SnSO [Imma]
functional: LDA
calculated Eg: 0.7 eV

Ca5Pd4Ag [P4/mmm], (110) surface, 5.0 Å film
functional: r²SCAN+SOC
DOS near EF (about ±0.2 eV): 0.386 states/eV per atom